Calculations on orthorhombic ordered Zr$_{0.5}$Ti$_{0.5}$Si (space group Cmmm) with DFT-r2SCAN (remark: doubtful) yield an average Fermi velocity of 3.862 10⁵ m/s.

Calculations on tetragonal InCuO$_{2}$ (space group P4mm) with PBE+D3 (remark: doubtful) yield an average Fermi velocity of 5.729 10⁵ m/s.

Calculations on CrB-type CaSi (space group Cmcm) with revPBE (remark: doubtful) yield an average Fermi velocity of 3.493 10⁵ m/s.

Calculations on tetragonal FeMnW$_{2}$ (space group P4/mmm) (with the lattice vectors of V$_{2}$MnFe) with DFT-PBE (remark: doubtful) yield an average Fermi velocity of 2.929 10⁵ m/s.

With DFT-PBEsol, we obtain for Hf3Ag (space group Pm-3m) (remark: doubtful) an average Fermi velocity of 2.424 10⁵ m/s.

Calculations on rhombohedral CoPtOSe (space group R3m) with DFT-PBEsol yield an average Fermi velocity of 2.836 10⁵ m/s.

Calculations on CsCl-type MgPd (space group Pm-3m) (+3% uniaxial strain along [001], other dimensions held) with DFT-r2SCAN (remark: doubtful) yield an average Fermi velocity of 6.510 10⁵ m/s and a strain-induced change in total energy of 3.002 meV per atom.

Calculations on trigonal TiSe$_{2}$ (space group P$\bar{3}$m1) (with the lattice vectors of HfSe$_{2}$) with DFT-PBE yield an average Fermi velocity of 2.553 10⁵ m/s.